Calculated properties

Q: What does LDA give for a (010) thin film of Ca$_{2}$AlSi (~11 Å thick, indexed on the ordered crystal's axes, outermost Ca replaced by Li)?
A: The DOS within ~0.2 eV of E$_{F}$ is 0.532 states/eV per atom.